LAK on r2SCAN geometries run on indium zinc oxide (amorphous, 5 In per 1 Zn), In atom (bonded to 5 O; 3.52 Å from the defect) at interstitial H (charge +1; as a hydroxyl; nearest metals Zn at 2.4 Å, In at 2.6 Å, Zn at 2.7 Å, In at 2.7 Å and In at 2.8 Å) (remark: such values missed their lab check, which had only other elements; a learned potential made the glass) finished: QCC C_Q for In-115 = -173 MHz
HSE06 + transition-state theory with a kT/h prefactor run on near-interface Si dangling bond (back bonds: 2 Si, 1 O) in an Al2O3/SiO2/Si(001) stack, 0.5 Å into the Si from interface 1, the upper (001) face of Si against SiO2, total charge 0, reaction: Si• + H2 → Si-H + H (remark: one path at one site in one model; the released atom ends up bonded, not free; this method missed its lab check) finished: decadic logarithm of the forward rate constant in 1/s, corrected for zero-point energy, at 125 °C = 4.0, decadic logarithm of the forward rate constant in 1/s, corrected for zero-point energy, at 400 °C = 7.8, log10(k_rev/s⁻¹) with zero-point energy correction at 125 °C = 4.9, log10(k_rev/s⁻¹) with zero-point energy correction at 400 °C = 8.4
r²SCAN run on Si diffusion along the Σ17 (530)[001] symmetric tilt grain boundary in bcc Mo (remark: this method missed its lab check) finished: E_seg relative to the most stable bulk Mo site (negative = bound) = -0.63 eV
rev-vdW-DF2 run on SiH2I2* dissociation into SiHI2* and H* on Si-terminated Mo3Si(110) with 7.4 preadsorbed Br atoms per nm², slab area 1.35 × 10⁻¹⁴ cm² per cell (remark: this method missed its lab check on clean surfaces' barriers; the layer rearranges into a higher form than its reference, and a lower one may exist; any barrier to entering the layer is left out; only an estimate, as no saddle converged) finished: apparent activation energy relative to the gas-phase reactant = 0.46 eV
transition-state theory on HSE06-D3(BJ)//r2SCAN+rVV10 run on (OH + H)/Si(100)-(2×1) at one pair per dimer with all OH along the same edge of the row, reaction O-H* + O-SiH3* → (O)2SiH2* + H2 (later ligand exchange; following O-H* + SiH3(NiPr2) → O-SiH3* + HNiPr2; the grafted Si is bonded to one O of the surface), simulation box cross-sectional area: 1.18 nm2 (remark: r2SCAN+rVV10 missed its lab check on barriers; may be largely strain) finished: log₁₀(k/s⁻¹) for barrier crossing at 100 °C = -9.9, log₁₀(k/s⁻¹) for barrier crossing at 200 °C = -5.5, log₁₀(k/s⁻¹) for barrier crossing at 300 °C = -2.6, log₁₀(k/s⁻¹) for barrier crossing at 400 °C = -0.6
RPBE on rescaled rev-vdW-DF2 geometries run on fluorine in-diffusion at the N-terminated ε-TaN(10-11) surface, 1.2 F/nm², most stable site at depth ≤ 2.15 Å → most stable site at 2.15–4.3 Å depth (remark: not checked against measurements; metastable, as a structure with a displaced host atom lies lower; the saddle leads to a state with a displaced host atom; not the effective barrier, as the route passes a lower minimum that would trap the atom) finished: energy of the saddle point relative to the starting site, without zero-point energy = 1.93 eV
HISS run on an O vacancy with added H near the interface of amorphous Al2O3 on amorphous SiO2, 2.1 Å into the amorphous Al2O3 from interface 1 (remark: one site in one model; the defect moves or rebonds away from this site; includes a wider rearrangement of the stack; the same calculation in HSE06 missed its lab check) finished: (+1/-1) charge transition level above the VBM of amorphous Al2O3 = 5.02 eV
rev-vdW-DF2 with HSE06 band edges run on ordered Mg0.25Zn0.75Se [P-43m], Sb_Se, chemically ordered alloy, elemental reservoirs (Δμ_i = 0 for all species) (remark: not checked against measurements) finished: E_form (E_F at midgap) = 2.81 eV, thermodynamically stable charge state at E_F = E_VBM + E_g/2 = -1 e